First-principles data

[r2SCAN] Zr2Pd2In in P42/mnm: plasma frequency = 3.05 eV, rms Fermi velocity = 3.55 ×10⁵ m/s, resistivity times mean free path = 19.9 ×10⁻¹⁶ Ω m², lowest plasma frequency = 2.40 eV, highest plasma frequency = 4.06 eV, resistivity times mean free path along best axis = 12.0 ×10⁻¹⁶ Ω m²
[r2SCAN] AgZr₅Ge₃ in P6₃/mcm: plasma frequency = 2.32 eV, rms Fermi velocity = 3.29 ×10⁵ m/s, resistivity times mean free path = 32.8 ×10⁻¹⁶ Ω m², lowest plasma frequency = 1.40 eV, highest plasma frequency = 3.49 eV, resistivity times mean free path along best axis = 15.4 ×10⁻¹⁶ Ω m²
[r2SCAN] ordered Ba₂.₅Ca₀.₅Au₂ in C2/m: plasma frequency = 2.15 eV, rms Fermi velocity = 3.35 ×10⁵ m/s, resistivity times mean free path = 37.7 ×10⁻¹⁶ Ω m², lowest plasma frequency = 1.97 eV, highest plasma frequency = 2.39 eV, resistivity times mean free path along best axis = 30.0 ×10⁻¹⁶ Ω m²
[r2SCAN] Rh₅Nb₂Si in Pbam: plasma frequency = 2.52 eV, rms Fermi velocity = 2.06 ×10⁵ m/s, resistivity times mean free path = 18.1 ×10⁻¹⁶ Ω m², lowest plasma frequency = 2.40 eV, highest plasma frequency = 2.69 eV, resistivity times mean free path along best axis = 17.1 ×10⁻¹⁶ Ω m²
[r2SCAN] Ag₄CaF₇ in P-1: plasma frequency = 1.57 eV, rms Fermi velocity = 4.10 ×10⁵ m/s, resistivity times mean free path = 81.9 ×10⁻¹⁶ Ω m², lowest plasma frequency = 0.04 eV, highest plasma frequency = 2.70 eV, resistivity times mean free path along best axis = 27.5 ×10⁻¹⁶ Ω m²
[r2SCAN] PtIr₂Rh₈ in C2/m: plasma frequency = 7.11 eV, rms Fermi velocity = 4.79 ×10⁵ m/s, resistivity times mean free path = 5.09 ×10⁻¹⁶ Ω m², lowest plasma frequency = 7.06 eV, highest plasma frequency = 7.17 eV, resistivity times mean free path along best axis = 5.01 ×10⁻¹⁶ Ω m²
[r2SCAN] RuMg₃La in P2₁/m: plasma frequency = 2.73 eV, rms Fermi velocity = 3.44 ×10⁵ m/s, resistivity times mean free path = 25.1 ×10⁻¹⁶ Ω m², lowest plasma frequency = 2.23 eV, highest plasma frequency = 3.01 eV, resistivity times mean free path along best axis = 21.2 ×10⁻¹⁶ Ω m²
[r2SCAN] ZnZr₅Ge₃ in P6₃/mcm: plasma frequency = 3.05 eV, rms Fermi velocity = 3.27 ×10⁵ m/s, resistivity times mean free path = 18.6 ×10⁻¹⁶ Ω m², lowest plasma frequency = 2.17 eV, highest plasma frequency = 4.31 eV, resistivity times mean free path along best axis = 9.97 ×10⁻¹⁶ Ω m²
[r2SCAN] Nb14RhPt in Cmmm: plasma frequency = 5.24 eV, rms Fermi velocity = 4.73 ×10⁵ m/s, resistivity times mean free path = 9.20 ×10⁻¹⁶ Ω m², lowest plasma frequency = 4.57 eV, highest plasma frequency = 5.93 eV, resistivity times mean free path along best axis = 7.40 ×10⁻¹⁶ Ω m²
[r2SCAN] ZnPd₂Ba₄ in Cm: plasma frequency = 1.92 eV, rms Fermi velocity = 3.00 ×10⁵ m/s, resistivity times mean free path = 41.9 ×10⁻¹⁶ Ω m², lowest plasma frequency = 1.72 eV, highest plasma frequency = 2.15 eV, resistivity times mean free path along best axis = 33.5 ×10⁻¹⁶ Ω m²
[r²SCAN+rVV10] CrTeS in P3m1: plasma frequency = 3.92 eV, rms Fermi velocity = 5.99 ×10⁵ m/s, resistivity times mean free path = 20.5 ×10⁻¹⁶ Ω m², lowest plasma frequency = 1.46 eV, highest plasma frequency = 4.69 eV, resistivity times mean free path along best axis = 14.5 ×10⁻¹⁶ Ω m²
[r2SCAN] GaY₄Ge₃ in Pmm2: plasma frequency = 3.50 eV, rms Fermi velocity = 4.59 ×10⁵ m/s, resistivity times mean free path = 19.0 ×10⁻¹⁶ Ω m², lowest plasma frequency = 1.87 eV, highest plasma frequency = 5.15 eV, resistivity times mean free path along best axis = 8.65 ×10⁻¹⁶ Ω m²
[r2SCAN] In₃Sr₄ in R-3: plasma frequency = 2.24 eV, rms Fermi velocity = 3.35 ×10⁵ m/s, resistivity times mean free path = 35.6 ×10⁻¹⁶ Ω m², lowest plasma frequency = 2.17 eV, highest plasma frequency = 2.37 eV, resistivity times mean free path along best axis = 31.6 ×10⁻¹⁶ Ω m²
[r2SCAN] Mo₂Ta in I4/mmm: plasma frequency = 6.88 eV, rms Fermi velocity = 8.90 ×10⁵ m/s, resistivity times mean free path = 9.57 ×10⁻¹⁶ Ω m², lowest plasma frequency = 6.31 eV, highest plasma frequency = 7.15 eV, resistivity times mean free path along best axis = 8.86 ×10⁻¹⁶ Ω m²
[r2SCAN] PdIrCa₂P₂ in Pmc2₁: plasma frequency = 2.70 eV, rms Fermi velocity = 2.95 ×10⁵ m/s, resistivity times mean free path = 22.2 ×10⁻¹⁶ Ω m², lowest plasma frequency = 1.99 eV, highest plasma frequency = 3.47 eV, resistivity times mean free path along best axis = 15.4 ×10⁻¹⁶ Ω m²
[r2SCAN] Zn₂Pd₂ScLa in P-3m1: plasma frequency = 4.35 eV, rms Fermi velocity = 4.35 ×10⁵ m/s, resistivity times mean free path = 12.1 ×10⁻¹⁶ Ω m², lowest plasma frequency = 3.53 eV, highest plasma frequency = 4.71 eV, resistivity times mean free path along best axis = 10.3 ×10⁻¹⁶ Ω m²